Calculated properties

DFT-r2SCAN gives Ag₉Au₂Zn (P4/mmm) a mean Bader basin volume (Ag) of 16.8 Å³, a mean Bader basin volume (Au) of 19.9 Å³ and a mean Bader basin volume (Zn) of 13.8 Å³. DFT-r2SCAN predicts that rock-salt ThS has a mean Bader basin volume (Th) of 22.9 Å³ and a mean Bader basin volume (S) of 23.9 Å³. r2SCAN+U gives Y₂NiB₄O₁₀ (P2₁/c) a mean Bader basin volume (Y) of 11.9 Å³, a mean Bader basin volume (Ni) of 8.8 Å³, a mean Bader basin volume (B) of 1.2 Å³ and a mean Bader basin volume (O) of 11.6 Å³. DFT-r2SCAN predicts that Ti₃VMo (P2₁/m) has a mean Bader basin volume (Ti) of 12.7 Å³, a mean Bader basin volume (V) of 18.4 Å³ and a mean Bader basin volume (Mo) of 24.6 Å³. DFT-r2SCAN gives ScZrFe₁₀ (Pmmm) a mean Bader basin volume (Sc) of 11.3 Å³, a mean Bader basin volume (Zr) of 14.7 Å³ and a mean Bader basin volume (Fe) of 14.1 Å³. r2SCAN+U gives Rb₂Nb₆VCl₁₈ (R-3) a mean Bader basin volume (Rb) of 27.3 Å³, a mean Bader basin volume (Nb) of 13.8 Å³, a mean Bader basin volume (V) of 12.3 Å³ and a mean Bader basin volume (Cl) of 26.6 Å³. DFT-r2SCAN predicts that Mn2FePt8 (C2/m) has a mean Bader basin volume (Mn) of 9.9 Å³, a mean Bader basin volume (Fe) of 9.7 Å³ and a mean Bader basin volume (Pt) of 16.8 Å³. DFT-r2SCAN predicts that V₅Fe₄Co (P4/mmm) has a mean Bader basin volume (V) of 10.5 Å³, a mean Bader basin volume (Fe) of 14.4 Å³ and a mean Bader basin volume (Co) of 14.1 Å³.